At the r²SCAN+SOC level, conduction-band electrons in baylissite (K₂Mg(CO₃)₂·4H₂O) shows a Seebeck coefficient at 900 K and a carrier concentration of 1e+18 cm⁻³ of -569 μV K⁻¹, a Seebeck coefficient at 900 K and a carrier concentration of 1e+19 cm⁻³ of -371 μV K⁻¹ and a Seebeck coefficient at 900 K and a carrier concentration of 1e+20 cm⁻³ of -183 μV K⁻¹.
At the r²SCAN+SOC level, conduction-band electrons in HgIn₄As₄Se [R3m, rhombohedral] (remark: The undoped crystal's own electrons and holes change the coefficient by 10 μV/K or more up to 10¹⁸ per cm³ at 600 K and up to 10¹⁹ at 900 K, and the second set's often at heavier doping and lower temperature too. Those values hang on the gap, and on giving electrons and holes the same relaxation time. r2SCAN usually makes a gap too narrow. HSE06 gives these bands a gap of 0.21 eV) shows a Seebeck coefficient at 900 K and a carrier concentration of 1e+18 cm⁻³ of -82 μV K⁻¹ and a Seebeck coefficient at 900 K and a carrier concentration of 1e+19 cm⁻³ of -91 μV K⁻¹.
At the r²SCAN+SOC level, conduction-band electrons in tetragonal Rb₂KInF₆ shows a Seebeck coefficient at 900 K and a carrier concentration of 1e+18 cm⁻³ of -565 μV K⁻¹, a Seebeck coefficient at 900 K and a carrier concentration of 1e+19 cm⁻³ of -368 μV K⁻¹ and a Seebeck coefficient at 900 K and a carrier concentration of 1e+20 cm⁻³ of -181 μV K⁻¹.
According to r²SCAN+SOC, conduction-band electrons in InSiSe₃ [P-31m, trigonal] has a Seebeck coefficient at 900 K and a carrier concentration of 1e+18 cm⁻³ of -459 μV K⁻¹, a Seebeck coefficient at 900 K and a carrier concentration of 1e+19 cm⁻³ of -277 μV K⁻¹ and a Seebeck coefficient at 900 K and a carrier concentration of 1e+20 cm⁻³ of -168 μV K⁻¹.
According to r²SCAN+SOC, conduction-band electrons in Sr₆TeSe₂S₃ [C2/m, monoclinic] has a Seebeck coefficient at 900 K and a carrier concentration of 1e+18 cm⁻³ of -635 μV K⁻¹, a Seebeck coefficient at 900 K and a carrier concentration of 1e+19 cm⁻³ of -437 μV K⁻¹, a Seebeck coefficient at 900 K and a carrier concentration of 1e+20 cm⁻³ of -243 μV K⁻¹ and a Seebeck coefficient at 900 K and a carrier concentration of 1e+21 cm⁻³ of -82 μV K⁻¹.
At the r²SCAN+SOC level, holes in Li2In2GeS6 [Cc] shows a Seebeck coefficient at 900 K and a carrier concentration of 1e+18 cm⁻³ of 760 μV K⁻¹, a Seebeck coefficient at 900 K and a carrier concentration of 1e+19 cm⁻³ of 562 μV K⁻¹, a Seebeck coefficient at 900 K and a carrier concentration of 1e+20 cm⁻³ of 365 μV K⁻¹ and a Seebeck coefficient at 900 K and a carrier concentration of 1e+21 cm⁻³ of 180 μV K⁻¹.
At the HSE06+SOC level, holes in K2Na4Be2O5 [P42/mnm] (remark: The holes are so heavy that they may hop rather than move in bands, which the calculation assumes) shows a Seebeck coefficient at 900 K and a carrier concentration of 1e+18 cm⁻³ of 827 μV K⁻¹, a Seebeck coefficient at 900 K and a carrier concentration of 1e+19 cm⁻³ of 629 μV K⁻¹, a Seebeck coefficient at 900 K and a carrier concentration of 1e+20 cm⁻³ of 430 μV K⁻¹ and a Seebeck coefficient at 900 K and a carrier concentration of 1e+21 cm⁻³ of 227 μV K⁻¹.
According to HSE06+SOC, hole carriers in ullmannite-type BiIrTe has a Seebeck coefficient at 900 K and a carrier concentration of 1e+18 cm⁻³ of 350 μV K⁻¹, a Seebeck coefficient at 900 K and a carrier concentration of 1e+19 cm⁻³ of 458 μV K⁻¹, a Seebeck coefficient at 900 K and a carrier concentration of 1e+20 cm⁻³ of 276 μV K⁻¹ and a Seebeck coefficient at 900 K and a carrier concentration of 1e+21 cm⁻³ of 108 μV K⁻¹.
At the HSE06+SOC level, holes in BaNb2O4 [Pbcm] shows a Seebeck coefficient at 900 K and a carrier concentration of 1e+18 cm⁻³ of 576 μV K⁻¹, a Seebeck coefficient at 900 K and a carrier concentration of 1e+19 cm⁻³ of 379 μV K⁻¹, a Seebeck coefficient at 900 K and a carrier concentration of 1e+20 cm⁻³ of 194 μV K⁻¹ and a Seebeck coefficient at 900 K and a carrier concentration of 1e+21 cm⁻³ of 76 μV K⁻¹.
At the HSE06+SOC level, conduction-band electrons in ordered MgSnAs₁.₅P₀.₅ [C2, monoclinic] shows a Seebeck coefficient at 900 K and a carrier concentration of 1e+18 cm⁻³ of -386 μV K⁻¹, a Seebeck coefficient at 900 K and a carrier concentration of 1e+19 cm⁻³ of -208 μV K⁻¹ and a Seebeck coefficient at 900 K and a carrier concentration of 1e+20 cm⁻³ of -137 μV K⁻¹.
According to r²SCAN+SOC, electrons in Ba2YGeS5 [Cmc21] (remark: The undoped crystal's own electrons and holes change the coefficient by 10 μV/K or more up to 10²⁰ per cm³ at 300 K, up to 10²¹ at 600 K and up to 10²¹ at 900 K, and the second set's often at heavier doping and lower temperature too. Those values, of which some even have their sign reversed, hang on the overlap, and on giving electrons and holes the same relaxation time. r2SCAN can close a real gap. HSE06 gives these bands no gap) has a Seebeck coefficient at 900 K and a carrier concentration of 1e+18 cm⁻³ of 0 μV K⁻¹, a Seebeck coefficient at 900 K and a carrier concentration of 1e+19 cm⁻³ of 0 μV K⁻¹, a Seebeck coefficient at 900 K and a carrier concentration of 1e+20 cm⁻³ of 1 μV K⁻¹ and a Seebeck coefficient at 900 K and a carrier concentration of 1e+21 cm⁻³ of 5 μV K⁻¹.
At the HSE06+SOC level, conduction-band electrons in Cs₂Pd₃S₄ [Fmmm, orthorhombic] shows a Seebeck coefficient at 900 K and a carrier concentration of 1e+18 cm⁻³ of -771 μV K⁻¹, a Seebeck coefficient at 900 K and a carrier concentration of 1e+19 cm⁻³ of -572 μV K⁻¹, a Seebeck coefficient at 900 K and a carrier concentration of 1e+20 cm⁻³ of -374 μV K⁻¹ and a Seebeck coefficient at 900 K and a carrier concentration of 1e+21 cm⁻³ of -177 μV K⁻¹.
According to HSE06+SOC, hole carriers in LiAlGe [F-43m, cubic] has a Seebeck coefficient at 900 K and a carrier concentration of 1e+18 cm⁻³ of 39 μV K⁻¹, a Seebeck coefficient at 900 K and a carrier concentration of 1e+19 cm⁻³ of 211 μV K⁻¹, a Seebeck coefficient at 900 K and a carrier concentration of 1e+20 cm⁻³ of 224 μV K⁻¹ and a Seebeck coefficient at 900 K and a carrier concentration of 1e+21 cm⁻³ of 83 μV K⁻¹.
At the HSE06+SOC level, hole carriers in Ca₂Ti₇O₁₆ [R-3, rhombohedral] shows a Seebeck coefficient at 900 K and a carrier concentration of 1e+18 cm⁻³ of 812 μV K⁻¹, a Seebeck coefficient at 900 K and a carrier concentration of 1e+19 cm⁻³ of 614 μV K⁻¹, a Seebeck coefficient at 900 K and a carrier concentration of 1e+20 cm⁻³ of 416 μV K⁻¹ and a Seebeck coefficient at 900 K and a carrier concentration of 1e+21 cm⁻³ of 222 μV K⁻¹.
At the HSE06+SOC level, electrons in BaSn3Te4 [Cmmm] shows a Seebeck coefficient at 900 K and a carrier concentration of 1e+18 cm⁻³ of -205 μV K⁻¹, a Seebeck coefficient at 900 K and a carrier concentration of 1e+19 cm⁻³ of -300 μV K⁻¹ and a Seebeck coefficient at 900 K and a carrier concentration of 1e+20 cm⁻³ of -183 μV K⁻¹.
At the r²SCAN+SOC level, conduction-band electrons in Ba₂YTaO₆ [I4/m, tetragonal] shows a Seebeck coefficient at 900 K and a carrier concentration of 1e+18 cm⁻³ of -745 μV K⁻¹, a Seebeck coefficient at 900 K and a carrier concentration of 1e+19 cm⁻³ of -547 μV K⁻¹, a Seebeck coefficient at 900 K and a carrier concentration of 1e+20 cm⁻³ of -351 μV K⁻¹ and a Seebeck coefficient at 900 K and a carrier concentration of 1e+21 cm⁻³ of -166 μV K⁻¹.
At the r²SCAN+SOC level, conduction-band electrons in Sr₂Ca₂Bi₂S [I4/mmm, tetragonal] (remark: The undoped crystal's own electrons and holes change the coefficient by 10 μV/K or more up to 10¹⁸ per cm³ at 900 K, and the second set's often at heavier doping and lower temperature too. Those values hang on the gap, and on giving electrons and holes the same relaxation time. r2SCAN usually makes a gap too narrow) shows a Seebeck coefficient at 900 K and a carrier concentration of 1e+18 cm⁻³ of -324 μV K⁻¹, a Seebeck coefficient at 900 K and a carrier concentration of 1e+19 cm⁻³ of -357 μV K⁻¹, a Seebeck coefficient at 900 K and a carrier concentration of 1e+20 cm⁻³ of -199 μV K⁻¹ and a Seebeck coefficient at 900 K and a carrier concentration of 1e+21 cm⁻³ of -101 μV K⁻¹.
According to HSE06+SOC, electrons in Zr2TiSe6 [C2/m] has a Seebeck coefficient at 900 K and a carrier concentration of 1e+18 cm⁻³ of 63 μV K⁻¹, a Seebeck coefficient at 900 K and a carrier concentration of 1e+19 cm⁻³ of -139 μV K⁻¹, a Seebeck coefficient at 900 K and a carrier concentration of 1e+20 cm⁻³ of -321 μV K⁻¹ and a Seebeck coefficient at 900 K and a carrier concentration of 1e+21 cm⁻³ of -151 μV K⁻¹.
According to r²SCAN+SOC, conduction-band electrons in Bi₃AlO₆ [Cmc2₁, orthorhombic] has a Seebeck coefficient at 900 K and a carrier concentration of 1e+18 cm⁻³ of -730 μV K⁻¹, a Seebeck coefficient at 900 K and a carrier concentration of 1e+19 cm⁻³ of -532 μV K⁻¹, a Seebeck coefficient at 900 K and a carrier concentration of 1e+20 cm⁻³ of -334 μV K⁻¹ and a Seebeck coefficient at 900 K and a carrier concentration of 1e+21 cm⁻³ of -141 μV K⁻¹.
At the HSE06+SOC level, hole carriers in cubic BaZrO₃ [Pm-3m, cubic] shows a Seebeck coefficient at 900 K and a carrier concentration of 1e+18 cm⁻³ of 852 μV K⁻¹, a Seebeck coefficient at 900 K and a carrier concentration of 1e+19 cm⁻³ of 654 μV K⁻¹, a Seebeck coefficient at 900 K and a carrier concentration of 1e+20 cm⁻³ of 456 μV K⁻¹ and a Seebeck coefficient at 900 K and a carrier concentration of 1e+21 cm⁻³ of 259 μV K⁻¹.
At the r²SCAN+SOC level, hole carriers in MgAl₂Si₆O₁₆ [P1, triclinic] (remark: The holes are so heavy that they may hop rather than move in bands, which the calculation assumes) shows a Seebeck coefficient at 900 K and a carrier concentration of 1e+18 cm⁻³ of 821 μV K⁻¹, a Seebeck coefficient at 900 K and a carrier concentration of 1e+19 cm⁻³ of 622 μV K⁻¹, a Seebeck coefficient at 900 K and a carrier concentration of 1e+20 cm⁻³ of 424 μV K⁻¹ and a Seebeck coefficient at 900 K and a carrier concentration of 1e+21 cm⁻³ of 228 μV K⁻¹.
According to HSE06+SOC, hole carriers in AgP₃Se₆ [C2, monoclinic] has a Seebeck coefficient at 900 K and a carrier concentration of 1e+18 cm⁻³ of 609 μV K⁻¹, a Seebeck coefficient at 900 K and a carrier concentration of 1e+19 cm⁻³ of 412 μV K⁻¹, a Seebeck coefficient at 900 K and a carrier concentration of 1e+20 cm⁻³ of 226 μV K⁻¹ and a Seebeck coefficient at 900 K and a carrier concentration of 1e+21 cm⁻³ of 88 μV K⁻¹.
According to r²SCAN+SOC, hole carriers in Na₃PaF₈ [I4/mmm, tetragonal] has a Seebeck coefficient at 900 K and a carrier concentration of 1e+18 cm⁻³ of 874 μV K⁻¹, a Seebeck coefficient at 900 K and a carrier concentration of 1e+19 cm⁻³ of 675 μV K⁻¹, a Seebeck coefficient at 900 K and a carrier concentration of 1e+20 cm⁻³ of 477 μV K⁻¹ and a Seebeck coefficient at 900 K and a carrier concentration of 1e+21 cm⁻³ of 282 μV K⁻¹.
According to r²SCAN+SOC, conduction-band electrons in Sr₃SnTe₄ [P4/mmm, tetragonal] (remark: The undoped crystal's own electrons and holes change the coefficient by 10 μV/K or more up to 10¹⁸ per cm³ at 900 K, and the second set's often at heavier doping and lower temperature too. Those values hang on the gap, and on giving electrons and holes the same relaxation time. r2SCAN usually makes a gap too narrow. HSE06 gives these bands a gap of 1.06 eV) has a Seebeck coefficient at 900 K and a carrier concentration of 1e+18 cm⁻³ of -507 μV K⁻¹, a Seebeck coefficient at 900 K and a carrier concentration of 1e+19 cm⁻³ of -394 μV K⁻¹, a Seebeck coefficient at 900 K and a carrier concentration of 1e+20 cm⁻³ of -220 μV K⁻¹ and a Seebeck coefficient at 900 K and a carrier concentration of 1e+21 cm⁻³ of -91 μV K⁻¹.